First-principles data

amorphous indium gallium zinc oxide with an atomic ratio of In:Ga:Zn = 10:1:1, O atom (of a hydroxyl; neighbours Zn at 1.98 Å (which has 5 O), Zn at 2.11 Å (4 O), In at 2.28 Å (5 O); H at 0.994 Å; 0.99 Å from the defect) at an O vacancy holding two H (charge +2; as one H on metal and a hydroxyl; the missing O was bonded to 2 In, 1 Ga and 1 Zn; nearest metals In at 2.1 Å, Zn at 2.2 Å, In at 2.2 Å, Ga at 2.4 Å and Ga at 3.7 Å) by HSE06 on r²SCAN geometries (remark: such values missed their lab check; a learned potential made the glass) => ¹⁷O QCC (C_Q) -5.07 MHz, quadrupolar asymmetry parameter ηQ 0.79
amorphous Ga-Zn oxide (Ga:Zn = 1:2), O atom (bonded to 1 Ga and 2 Zn; 2.59 Å from the defect) at an O vacancy (charge +2; the missing O was bonded to 1 Ga and 2 Zn; nearest metals Zn at 2.1 Å, Ga at 2.5 Å, Zn at 2.5 Å, Ga at 2.6 Å and Ga at 3.7 Å) by r2SCAN (remark: such values missed their lab check; a learned potential made the glass) => ¹⁷O QCC (C_Q) 4.33 MHz, quadrupolar asymmetry parameter ηQ 0.77
low-density a-InGaZnO₄ (ρ = 5.53 g/cm³), O atom (bonded to 2 In and 2 Ga; 2.74 Å from the defect) at an O vacancy holding one H (charge -1; as H on metal; the missing O was bonded to 3 In and 1 Ga; nearest metals Zn at 1.4 Å, In at 1.8 Å, In at 2.3 Å, Ga at 3.0 Å and Ga at 3.5 Å) by r2SCAN (remark: such values missed their lab check; a learned potential made the glass; metals trap two of the electrons, and in HSE06 such forms are almost never as stable as charge +1; includes a lasting rearrangement of the glass; the sign means little, as η is near 1) => ¹⁷O QCC (C_Q) -3.20 MHz, quadrupolar asymmetry parameter ηQ 0.97
amorphous In₂O₃, O atom (bonded to 4 In at 2.12 to 2.28 Å), defect-free, melt-quenched sample 4 by r2SCAN (remark: such values missed their lab check; a learned potential made the glass) => ¹⁷O QCC (C_Q) -3.15 MHz, quadrupolar asymmetry parameter ηQ 0.43
amorphous Ga-Zn oxide (Ga:Zn = 5:1), O atom (neighbours Ga at 1.82 Å (which has 5 O), Zn at 1.89 Å (4 O), Zn at 1.99 Å (3 O); 2.48 Å from the defect) at an O vacancy (charge 0; the missing O was bonded to 2 Ga and 2 Zn; nearest metals Zn at 1.6 Å, Ga at 1.6 Å, Zn at 2.2 Å, Ga at 2.3 Å and Ga at 3.2 Å) by HSE06 on r²SCAN geometries (remark: such values missed their lab check; a learned potential made the glass) => ¹⁷O QCC (C_Q) -5.15 MHz, quadrupolar asymmetry parameter ηQ 0.84
amorphous indium gallium zinc oxide with an atomic ratio of In:Ga:Zn = 2:1:1, O atom (bonded to 1 In, 1 Ga and 1 Zn; 3.25 Å from the defect) at an O vacancy (charge +2; the missing O was bonded to 1 In, 1 Ga and 1 Zn; nearest metals Ga at 2.1 Å, Zn at 2.1 Å, In at 2.3 Å, In at 3.7 Å and In at 3.8 Å) by LAK on r²SCAN geometries (remark: such values missed their lab check; a learned potential made the glass) => ¹⁷O QCC (C_Q) 5.31 MHz
amorphous indium gallium zinc oxide with an atomic ratio of In:Ga:Zn = 1:2:1, O atom (bonded to 1 Ga and 2 Zn at 1.82 to 1.90 Å), defect-free, melt-quenched sample 1 by r²SCAN with semicore states (remark: such values missed their lab check; a learned potential made the glass) => ¹⁷O QCC (C_Q) 5.05 MHz
amorphous indium gallium zinc oxide with an atomic ratio of In:Ga:Zn = 1:3:2, O atom (bonded to 2 Ga and 1 Zn; 2.95 Å from the defect) at an O vacancy holding two H (charge 0; as two H on metals; the missing O was bonded to 2 Ga and 1 Zn; nearest metals Ga at 1.9 Å, Ga at 2.0 Å, Zn at 2.2 Å, Ga at 3.1 Å and Ga at 3.2 Å) by HSE06 on r²SCAN geometries (remark: such values missed their lab check; a learned potential made the glass) => ¹⁷O QCC (C_Q) 5.10 MHz